Calculated properties

[r²SCAN+rVV10] CsBiCdCl₆ (P312): electron mass (in the ab plane) = 1.4 m_e, electron mass (along c) = 2.2 m_e